First-principles data

## SnS-type SnSe monolayer, at +2% strain along the armchair axis with the other axis held, in a form that is relaxed from a start with the two planes slid opposite ways, and the metals close together between the chalcogens, on the polar form's lattice
r2SCAN meta-GGA results
remark: not checked against measurements
total energy minus that of the polar form: 144.40 meV per 4-atom cell

## SnS-type SnSiSeTe monolayer with an upper Si–Te sublayer and a lower Sn–Se sublayer, polar displacement along the cell diagonal, own relaxed lattice
r2SCAN+rVV10 results
remark: not checked against measurements; the gap closes away from the polar form, so it's sensitive to the k-mesh
total energy minus that of the polar form: 29.37 meV per 4-atom cell